formula; symmetry; case; method; remark; result
rocksalt HgTe; Fm3̄m, No. 225; r2SCAN structure; LAK + Boltzmann transport with a constant mean free path; "the same calculation in r2SCAN missed its lab check; without dispersion, so weakly bound layers or chains may lie too far apart; the lattice has imaginary phonons at 295 K in one or more functionals; the mean Hall coefficient's sign depends on the scattering that is assumed"; ordinary Hall effect (OHE) coefficient at 295 K (weak field, negative for electrons) 1.94 ×10⁻¹⁰ m³/C
bare (001) surface of monoclinic HfO₂; -; "surface O atom (bonded to 2 Hf, and to B of the adsorbate; 0.1 Å below the adsorbate-free surface's top heavy atom; one of 2 alike) beside reacted BCl3 (split into BCl2 (on Hf and O) and Cl (on Hf)), coverage 0.95 per nm²"; HSE06 ΔSCF on r2SCAN+rVV10 geometries; "its lab check passed, but had no case like this; the surface is metastable, as it has a lower form; other products may be lower"; "oxygen 1s ionisation energy referred to the adsorbate-free surface's vacuum level after calibration against a single measured line 536.74 eV; oxygen 1s core-electron binding energy shift (ΔCEBE) from the same level in the substrate 0.70 eV"
ZnSe; F4̄3m, No. 216; intrinsic SF on (111), in a short supercell; HSE06 on r2SCAN geometries; the same calculation in r2SCAN missed its lab check on alloys; planar fault energy 13.1 mJ/m²
InGaZnO₄ (amorphous); -; "Ga atom (neighbours O at 1.89, 1.90, 1.95, 2.02 and 2.03 Å; nearest metal Zn at 2.86 Å; 3.19 Å from the defect) at interstitial H (charge +1; as a hydroxyl; nearest metals Ga at 2.6 Å, In at 2.6 Å, Zn at 2.6 Å, Zn at 2.9 Å and Ga at 3.2 Å)"; HSE06 ΔSCF on r2SCAN geometries; "not checked against measurements; a learned potential made the glass; includes a lasting rearrangement of the glass; without the cell's charged background, about 0.2 eV higher per unit of positive charge"; XPS chemical shift ΔEb of the Ga 2p level relative to its mean in the defect-free film -0.12 eV